Calculated properties

Q: What does B3LYP-D4/C-PCM give for the second transition state in the aqueous cleavage of the Si-N bond of Si(OPO(OH)2)(OH)2-NHSiH3 (a cluster model of nitride in phosphoric acid) by HF2⁻ with NH4⁺ (3 further explicit waters, etchant at 1 mol/L, its parts already together, associative path; at this point: Si-N breaks)?
A: The internuclear distance of the scissile Si–N bond to the leaving group is 2.522 Å and the magnitude of the imaginary vibrational frequency is 145 cm^-1.

Task: estimate the transition-state theory on r2SCAN+rVV10 result for the reaction Ge-O-H* + ZnEt2 → Ge-O-ZnEt* + C2H6 (next cycle's ligand exchange; following O-H* + GeCl4 → O-GeCl3* + HCl and then O-GeCl3* + H2O → O-GeCl2(OH)* + HCl and then O-GeCl2(OH)* + H2O → O-GeCl(OH)2* + HCl and then O-GeCl(OH)2* + H2O → O-Ge(OH)3* + HCl; the grafted Ge is bonded to one O of the surface) on low-cristobalite SiO2(101) carrying 4.9 single (Q³) SiOH groups per 100 Å² (A_cell = 1.63 nm²) (remark: this method missed its lab check on barriers).
Answer: decadic logarithm of the unimolecular rate constant (s⁻¹) for reaction of the adsorbed complex at 300 °C 6.5 and decadic logarithm of the unimolecular rate constant (s⁻¹) for reaction of the adsorbed complex at 400 °C 7.4

Q: What does HSE06 give for a Re substitutional on Ge in Ge4Se3S [P-1] (ordered alloy, host site 2i (neighbors: 1 × S, 2 × Se, ⟨d⟩ = 2.53 Å))?
A: The highest stable charge q is 1 e and the lowest stable defect charge state is -1 e.

Q: What does PBEsol give for CoFe [Pm-3m] (stretched along [110], otherwise unconstrained) (remark: past the first instability in PBEsol)?
A: The separation of the cobalt–iron neighbours most extended by the load at 15% applied tensile strain is 2.630 Å, the separation of the cobalt–iron neighbours most extended by the load at 17.5% applied tensile strain is 2.667 Å, the separation of the cobalt–iron neighbours most extended by the load at 20% applied tensile strain is 2.703 Å, the separation of the cobalt–iron neighbours most extended by the load at 22.5% applied tensile strain is 2.743 Å, the separation of the cobalt–iron neighbours most extended by the load at 25% applied tensile strain is 2.782 Å and the separation of the cobalt–iron neighbours most extended by the load at 27.5% applied tensile strain is 2.816 Å.